DFT results

## K5SnAs3 (P21/c)
r2SCAN+rVV10 shifted to the HSE06 gap results
computed optical absorption onset relative to Eg: 0.12 eV
direct optical absorption onset E_onset at 10 μm⁻¹: 2.04 eV
α at 589 nm (direct transitions only): 14 per μm
ideal solar cell efficiency for a 0.5 μm thick absorber with direct absorption only: 29.9 %

## Cu2GaSe3 (Imm2, No. 44)
r²SCAN results
free-carrier plasma energy without interband screening: 2.98 eV
unscreened plasma energy (minimum over polarisation directions): 2.62 eV
energy of the lowest plasmon mode: 1.61 eV
spectral width of the transmission window above the plasmon: 0.00 eV
opaque-surface solar absorptance α_sol: 65 %
visible light transmission (VLT) through a 10 nm film: 81 %

## C8H20Cl2CoN4O4 (P-1, No. 2)
r2SCAN+rVV10 results
E(VB) − E(VB−1) in the spin channel of the valence-band maximum: 0.00 eV
absolute energy difference between the majority- and minority-spin VBMs: 0.09 eV

## AgPt2Te3 (P-3m1, No. 164)
r²SCAN results
mean Bader effective charge QB of Ag: 0.30 e
mean Bader effective charge QB of Pt: -0.45 e
mean Bader effective charge QB of Te: 0.20 e